Crystal; Space group; System; Theory; Remark; Ea for diffusion at constant cv [eV]
tantalum aluminum carbide (Ta2AlC); P6_3/mmc, no. 194; vacancy-assisted sodium migration, replacing aluminum, with an aluminum-site vacancy as its partner; RPBE on r2SCAN geometries; the same calculation in r2SCAN missed its lab check; 0.91